Y₅Ru₂Au intermetallic [I4/mcm] by r²SCAN → interband ε2 (3 eV) 12, interband ε2 (5 eV) 5.5
AuSc₄Se₂S [P2/m] by r²SCAN → interband ε2 (3 eV) 4.1, interband ε2 (5 eV) 7.7
barium zinc arsenide (BaZnAs₂) [I4/mmm] by r2SCAN+rVV10 → interband ε2 (0.5 eV) 7.3, interband ε2 (0.75 eV) 10, interband ε2 (1 eV) 3.7, interband ε2 (1.25 eV) 2.5, interband ε2 (1.5 eV) 2.1, interband ε2 (2 eV) 2.3
CaNi₃Zn₂ intermetallic [P6/mmm] by r²SCAN → interband ε2 (3 eV) 9.2, interband ε2 (5 eV) 4.3